tetragonal GaMg$_{2}$PtSr(100) [I4mm, No. 107], d$_{slab}$ = 6.6 Å by HISS+SOC (remark: doubtful) → DOS near E$_{F}$ (about ±0.2 eV) 0.434 states/eV per atom
orthorhombic Be$_{2}$N$_{3}$Sb [Cmc2$_{1}$, No. 36] by PET-OMat-S (machine-learned potential) → bulk modulus 162 GPa
orthorhombic IrV$_{11}$(001) [Immm, No. 71], d$_{slab}$ = 12.5 Å by r2SCAN → average distance from each atom to its closest neighbor 2.508 angstrom, z$_{max}$ − z$_{min}$ of the slab's atomic positions 10.39 angstrom, shortest interatomic distance d$_{min}$ 2.451 angstrom
tetragonal MoNb$_{5}$Ti$_{2}$(100) [I4/mmm, No. 139], d$_{slab}$ = 11.4 Å by HSE06 → DOS near E$_{F}$ (about ±0.2 eV) 1.125 states/eV per atom
monoclinic CdO$_{6}$Sr$_{2}$Te(010) [C2/m, No. 12], d$_{slab}$ = 5.7 Å by PBEsol → surface energy γ 1.00 J m⁻²
tetragonal Nb$_{2}$PdSi$_{2}$ [P4/mbm, No. 127] by PBEsol (remark: without LO-TO splitting) → highest Γ-point phonon frequency 507 cm⁻¹
trigonal ordered Hf$_{0.5}$Ti$_{0.5}$S$_{0.25}$Se$_{1.75}$ [P3m1, No. 156] by HSE06+D3(BJ) (remark: doubtful: the average over energy may be far from the value at the Fermi level itself, and can even change the other way) → DOS near E$_{F}$ (about ±0.4 eV) 0.086 states/eV per atom
CrNi7 [Fm-3m], neutral C interstitial, 32-atom cell, Ni-rich by PBEsol → energy of formation 0.45 eV
monoclinic ordered Ga$_{0.2}$Al$_{0.8}$As$_{0.4}$Sb$_{0.6}$(010) [Cm, No. 8], d$_{slab}$ = 8.4 Å by LDA → computed E$_{g}$ 0.85 eV
NbMo2Al8 [C2/m], (100) surface, 13.6 Å film by HSE06 → DOS near E$_{F}$ (about ±0.2 eV) 0.176 states/eV per atom
monoclinic ordered Sn$_{0.75}$Ge$_{0.25}$S$_{0.25}$Se$_{1.75}$ [Cm, No. 8] by r2SCAN → directional harmonic mean hole mass ⟨1/m$_{h}$*⟩⁻¹ 0.423 mₑ
Cd4Zn2S3Te3 [P3m1], neutral O interstitial, 36-atom cell, from the pure elements by TM (remark: doubtful: it includes the strain energy of another functional's geometry) → energy of formation -0.48 eV
BaMgLa2O5 [Immm], K substituting for Ba, 1 in 5 by HSE06 (remark: doubtful: the run may have ended in a false, metastable or unconverged electronic or spin state) → computed energy gap between occupied and unoccupied states 0.000 eV
trigonal ordered In$_{0.375}$Ga$_{0.625}$Sb [P3m1, No. 156], V$_{Sb}^{0}$ defect (site 8 of 8), 48-atom simulation cell by SCAN+rVV10 → computed energy gap between occupied and unoccupied states 0.000 eV
NiPt$_{3}$W, (010)-oriented film, thickness ≈ 14 Å, indices referred to the ordered cell, Au substituted for the outermost Pt by LDA → DOS near E$_{F}$ (about ±0.2 eV) 0.836 states/eV per atom
monoclinic ordered Sc$_{0.2}$In$_{0.4}$Al$_{0.4}$N [Cm, No. 8], In$_{Al}^{0}$ defect (site 2 of 2), 30-atom simulation cell by M06 → computed widest band gap in the vicinity of the Fermi level 3.638 eV, computed energy gap between occupied and unoccupied states 3.638 eV
cinnabar-type CdTe [P3121] by r2SCAN → cell length a 4.561 angstrom, c lattice constant 10.47 angstrom
Ni6CoPt [P-6m2] by MACE-MPA-0 (machine-learned potential) → bulk modulus 211 GPa
hexagonal KO$_{2}$Sc(11$\bar{2}$0) [P6$_{3}$/mmc, No. 194], d$_{slab}$ = 8.0 Å by SG4 → EA 0.84 eV
Zr2CoS4 [Cm] by HSE12s → total magnetic moment per atom 0.16 μ_B/atom
tetragonal AsNpTe [P4/nmm, No. 129] by r2SCAN → DOS near E$_{F}$ (about ±0.2 eV) 1.398 states/eV per atom, spin polarization near the Fermi level 88.95 %, maximum local spin moment 3.477 μ_B
trigonal AuInY [P31m, No. 157], Au$_{In}^{0}$ defect, 27-atom simulation cell by r2SCAN → DOS near E$_{F}$ (about ±0.4 eV) 0.456 states/eV per atom
YMn2Al2C [P4/mmm], neutral Al vacancy, 24-atom cell, from the pure elements by r2SCAN → energy of formation 1.81 eV
tetragonal H$_{4}$NiRb$_{2}$(100) [I4/mmm, No. 139], d$_{slab}$ = 8.8 Å by r2SCAN → EA 1.78 eV
PtRh, (10$\bar{1}$1)-oriented film, film thickness ~9 Å, {533}-oriented with respect to the parent cubic axes, Ni in place of the outermost Pt by HSE06 (remark: doubtful) → work function 4.66 eV
Cd2OS [Cm], (010) surface, 7.7 Å film by r2SCAN+D3(BJ) → EA 4.52 eV
orthorhombic Ni$_{5}$Si [Pmmn, No. 59] by r2SCAN → DOS near E$_{F}$ (about ±0.4 eV) 0.900 states/eV per atom, spin polarization near the Fermi level -40.52 %, maximum local spin moment 0.448 μ_B
rhombohedral copper trifluoride [R$\bar{3}$c, No. 167], Au$_{Cu}$ defect, 1 out of 8 by r2SCAN → cell length a 4.994 angstrom, c lattice constant 13.24 angstrom, mean distance between the dopant and its 6 nearest neighbours 1.933 angstrom, change in average atomic volume 1.066 %
SrPdAgAs2 [P4/nmm] by PBEsol → V/N 20.4 Å3/atom
tetragonal Ag$_{3}$SiTe$_{4}$ [I$\bar{4}$2m, No. 121], I$_{Te}$ defect, 1 out of 16 by r2SCAN → cell length a 6.287 angstrom, c lattice constant 12.51 angstrom, mean distance between the dopant and its 4 nearest neighbours 2.980 angstrom, change in average atomic volume 1.221 %
monoclinic O$_{3}$RuTi(100) [P2$_{1}$/m, No. 11], d$_{slab}$ = 10.4 Å by HSE06 → surface energy γ 1.80 J m⁻²
Al7P6As [Imm2], neutral Al-on-P antisite (site 2 of 3), 28-atom cell by DSH (remark: doubtful: the moment doesn't fit the electron count, so bands are partly filled on this k-mesh) → computed energy gap between occupied and unoccupied states 0.000 eV, total magnetic moment per cell 1 μ_B, maximum local spin moment 0.117 μ_B